Computed values

Y10HfN12 (I4mm, tetragonal)
functional: r²SCAN
bulk modulus from hydrostatic compression: 155 GPa
ω_max(Γ) without LO-TO splitting: 2145 cm⁻¹